Computed values

simple cubic antimony, P = 1 GPa by DFT (r2SCAN) -> D(E) averaged from about 0.2 eV below to about 0.2 eV above E_F 0.449 states/eV per atom, average Fermi velocity 16.71 10⁵ m/s